Calculated properties

PBE run on Ga2CO in P3m1, (11-20) surface, 8.3 Å film (remark: doubtful) finished: workfunction = 5.0 eV
PBEsol run on hexagonal MoP, (11-20) slab, t_film = 8.0 Å finished: workfunction = 4.6 eV
r2SCAN run on WGeSi in Cmcm, (001) slab, t_film = 11.6 Å finished: workfunction = 4.4 eV
PBE run on VOBr, Cl_O defect in a sheet, Cl doping level: 12.5% (remark: doubtful) finished: workfunction = 5.0 eV
LDA run on BeGeAs2 in R3m, (11-20) slab, t_film = 5.7 Å finished: workfunction = 5.5 eV
PBE run on rock-salt HfC in Fm-3m, (001) slab, t_film = 16.1 Å finished: workfunction = 4.3 eV; vs experimental value: HfC (Fm-3m): work function 3.4 eV
SCAN run on C54 TiSi2, (010) slab, t_film = 10.2 Å finished: workfunction = 4.7 eV; vs experimental value: TiSi2 (Fddd): work function 3.95 eV
PBE+D3(BJ) run on ordered NiS0.5Te0.5 in R3m, atomically thin sheet, 2-layer (remark: doubtful) finished: workfunction = 5.1 eV